- α-cristobalite SiO2(101) slab bearing 4.9 single silanols (≡Si-OH) per square nanometer of surface, band of the C-C stretch of CH bonded to two C and Ir (mixed with the scissor of CH2 bonded to two C; bend of CH bonded to two C and Ir; one mode per cell) at the reacting site after the step O-H* + Ir(MeCp)(chd) → O-Ir(chd)* + MeCpH (chd = 1,3-cyclohexadiene), 1.6 nm² cell: r2SCAN+rVV10 (remark: the product may have lower forms) avg. bond length (stretching bonds) 1.422 angstrom, Cartesian IFC between the bonded atoms in the bond direction 30.2 eV/Å², assigned motion's contribution to the vibrational band 49 %